r2SCAN+rVV10 run on In4Te2SeS, free-standing 2D crystal, uniaxial Δa/a0 = -0.75%, with a the shortest lattice vector (remark: doubtful) finished: ionization energy = 5.5 eV
GGA-PBE run on rock-salt MnTe (remark: not the ground state) finished: elastic constant C12 = 16.51 GPa, elastic constant C44 = 22.73 GPa, largest spin moment on one atom = 4.237 μB, Poisson's ratio (Hill average) = 0.232, longitudinal speed of sound in a polycrystal = 3.647 km/s, transverse speed of sound in a polycrystal = 2.154 km/s; vs lab value: MnTe (NiAs type, P63/mmc): ordered moment = 5 μB (for Mn); MnTe (hexagonal, P63/mmc): longitudinal speed of sound = 3.32 km/s (306 K, in 40 kOe magnetic field), transverse speed of sound = 1.73 km/s (321 K, in 40 kOe magnetic field)
revTPSS run on In3Cu5O4 [C2/m] (remark: doubtful: it includes the strain energy of another functional's geometry) finished: energy of formation = -0.3 eV/atom
GGA-PBEsol run on InAlSb2 [Cm], +1.5% biaxial strain in the (010) plane finished: energy relative to the unstrained cell = 4.150 meV/atom, mean in-plane stress, positive in tension = 1.388 GPa
LAK run on tetragonal Mo2LaLiO8 [I-4, tetragonal], 8 GPa (remark: doubtful) finished: hole mass (harmonic mean over directions) = 1.992 m_e
PBE+D3(BJ) run on trigonal ScSe [P-3m1, trigonal], (0001) biaxial strain, ε = +2% finished: density of states within about 0.4 eV of the Fermi level = 0.466 states/eV per atom, energy relative to the unstrained cell = 6.118 meV/atom, mean in-plane stress, positive in tension = 2.235 GPa
SevenNet-l3i5 (machine-learned potential) run on rhombohedral MnVO3 [R32, rhombohedral] finished: volume = 11 Å³/atom
LDA run on beta-InSe, (0001) biaxial strain, ε = -1.5% finished: mean electron mass = 0.08 m_e; vs lab value: unstrained InSe (phase not stated): electron mass = 0.143 m_e
GGA-PBE run on tetragonal CdBeSi2P4 [I-4, tetragonal] finished: static permittivity = 12
MACE-MPA-0 (machine-learned potential) run on orthorhombic SnGeSi2O8 [Pmmm, orthorhombic] (remark: without LO-TO splitting) finished: top optical phonon = 907 cm-1
optB86b-vdW run on monoclinic Cd2Mg2SeTe3 [C2, monoclinic] (remark: doubtful: it includes the strain energy of another functional's geometry) finished: energy of formation = -0.7 eV/atom
GGA-PBEsol run on monoclinic Cu3NiPt2 [Cm, monoclinic], -3% biaxial (001) strain at constant perpendicular cell length (remark: doubtful) finished: energy relative to the unstrained cell = 40.20 meV/atom
r²SCAN run on orthorhombic InS [Pnnm, orthorhombic], applied [100]–[001] shear of +4.5% finished: energy relative to the unstrained cell = 3.099 meV/atom, shear stress = 0.875 GPa
GGA-PBEsol run on trigonal GaInNAs [P3m1, trigonal], (0001) biaxial strain, ε = -1% finished: lattice constant a = 3.719 Å, lattice constant c = 18.64 Å, density = 6.102 g/cm³, mean distance to the nearest neighbour = 2.194 Å, shortest distance from Ga to its first shell of neighbours = 1.928 Å, longest distance from Ga to its first shell of neighbours = 2.432 Å
MACE-MPA-0 (machine-learned potential) run on tetragonal SnMnAg2S4 [I-42m, tetragonal] (remark: without LO-TO splitting) finished: top optical phonon = 298 cm-1
MACE-MPA-0 (machine-learned potential) run on orthorhombic Ta2AsP [Imm2, orthorhombic], (100) biaxial strain, ε = +0.8% finished: energy relative to the unstrained cell = 2.358 meV/atom, mean in-plane stress, positive in tension = 2.821 GPa